DFT results

compound & space group & case & method & remark & result \\
\hline
LaYO3 & P3m1 & N substituting for O (site 7 of 9), 11.1% N & revPBE & doubtful: the moment doesn't fit the electron count, so bands are partly filled on this k-mesh & net spin magnetisation per cell 0.510 μB; largest local magnetic moment (spin contribution) 0.373 μB \\
LuYTa2O8 & No. 5 & N on the O site (site 1 of 4), N doping level: 6.25% & PBEsol & - & net spin magnetisation per cell 1 μB; largest local magnetic moment (spin contribution) 0.491 μB \\
Ni & - & Fe on a lattice site, 1 out of 27 & PBEsol & doubtful & net spin magnetisation per cell 19.2 μB \\
Ca2AsH & No. 123 & neutral H vacancy, 32-atom supercell & PBEsol+D3(BJ) & doubtful: a missing or small moment may come from starting with too little spin, or none & net spin magnetisation per cell 0.000 μB; largest local magnetic moment (spin contribution) 0.000 μB \\
ordered Li3OCl0.5Br0.5 & No. 123 & neutral Br vacancy, 40-atom supercell & r²SCAN & - & net spin magnetisation per cell 1 μB; largest local magnetic moment (spin contribution) 0.017 μB \\
ZrGe3Si2N8 & R-3m & C substituting for N (next to 1 Si), 1 in 16 & PBEsol & - & net spin magnetisation per cell 1 μB; largest local magnetic moment (spin contribution) 0.347 μB \\
GaP & - & neutral Ga antisite on the P site, 32-atom supercell & TASK & doubtful: the moment doesn't fit the electron count, so bands are partly filled on this k-mesh & net spin magnetisation per cell 0.889 μB; largest local magnetic moment (spin contribution) 0.132 μB \\
skutterudite CoAs3 & - & neutral interstitial Co, 32-atom supercell & r²SCAN & - & net spin magnetisation per cell 0.996 μB; largest local magnetic moment (spin contribution) 0.836 μB \\